Compound, System, Functional, Remark, Quadrupole coupling C_Q of ¹¹⁵In [MHz]
amorphous InGaZnO4 of low density (5.53 g/cm³), "In atom (bonded to 5 O at 2.05 to 2.22 Å) (the lower in coupling of 2 such), defect-free, quenched sample 1", r²SCAN with semicore states, "such values missed their lab check, which had only other elements; a learned potential made the glass", -217